Simulation summary

PbSn5S6 (C2/m) by WC => mean atomic volume 24.5 Å³/atom
In₂SbAl₂P₅ (I4̄m2) by MACE-MPA-0 (machine-learned potential) => mean atomic volume 24.6 Å³/atom